Computed values

formula, symmetry, functional, formation energy from the elements [eV atom⁻¹]
MgScZnSn, F-43m, DFT-HSE06, -0.2